DFT results

a (100)-oriented La₃PtTe₂ surface (I4/mmm, no. 139) (film thickness 6.7 Å) was studied in rev-vdW-DF2, where its density of states within about 0.2 eV of the Fermi level equals 0.805 states/eV per atom.
a (010)-oriented Rh2O3(II)-type In₂O₃ surface (film thickness 8.3 Å) was studied in r²SCAN, where its mean distance to the nearest neighbour equals 2.106 Å, its distance between the film's outermost nuclei equals 7.727 Å and its shortest distance between two atoms equals 2.018 Å.